compound, symmetry, system, theory, remark, energy relative to the Pmc21 ordering [meV per atom]
monoclinic ZnMgSe2, Cm, Pm ordering, DFT-r2SCAN, -, 5.273
orthorhombic Ti2PtSiGe, Cmmm, -, DFT-HSE06, doubtful: it includes the strain energy of another functional's geometry, 5.282